Computed values

Within HSE06@PBE, the (10-11) trigonal Hf2P2S surface (space group No. 164) (6.2 Å film) is found to have an ionization energy of 3.92 eV.
Within HSE06, a freestanding sheet of PbIBr is found to have an ionization energy of 6.87 eV.
A freestanding sheet of rhombohedral PbSiCS (space group No. 160) (2 layers) was studied in revPBE+D3(BJ)+SOC (remark: doubtful), where its ionization energy equals 4.07 eV.
The (11-20) surface of CdHgSTe (space group P3m1) (8.7 Å film) was studied in PBEsol, where its ionization energy equals 5.40 eV.